DFT (r2SCAN) run on Li2Sr2Mg2SiTe3 (P-3m1, #164) finished: ΔH_f = -1.19 eV/atom